Calculated properties

Compound; System; Functional; Remark; ΔE_ads prior to reaction (< 0 when bound) [eV]; Reaction energy ΔEr (free reactants → free products) [eV]; Reaction energy ΔE at the most favourable site found (isolated reactants to isolated products) [eV]; Energy of the adsorbed products relative to the separated reactants [eV]
a-SiO2 (4.1 F/nm²); "etch step (*O)SiF3 + ClF3(g) → *OClF2 + SiF4(g) (ClF3 breaking the last Si-O back bond; once the site has reacted with 2 HF), at the Si that starts bonded to F at 1.56, F at 1.57, F at 1.57 and O at 1.60 Å, whose 1.60 Å bond breaks, 1.45 nm² cell"; HSE06-D3(BJ)//r2SCAN+rVV10; "not checked against measurements; one patch of a glass that a learned potential made; one site of one small amorphous model; the surface is metastable, as it has a lower form"; -0.34; 0.51; -0.52; 0.13